| Crystal | Case | Method | Remark | Segregation energy relative to the film centre, negative if favourable [eV per Mg] |
|---|---|---|---|---|
| m-ZrO₂ (001) slab in vacuum (P21/c, 6 cation layers) | 2×1 cell, bare, 1 Mg on Zr sites and 1 O vacancy per 54 Å² cell, dopants in the outermost cation layer | one-shot HSE06 on r2SCAN+rVV10 orbitals and geometries | the same calculation in r2SCAN+rVV10 missed its lab check; the doped film is only metastable with the dopants in the middle | -1.370 |
| freestanding (10-10)-oriented film of wurtzite ZnO (P63mc, 6 cation layers thick) | bare 2×1 supercell of 34 Å² with 1 Mg substituting for Zn, dopants in the surface cation layer | LDA on r2SCAN+rVV10 geometries | the same calculation in r2SCAN+rVV10 missed its lab check | 0.000 |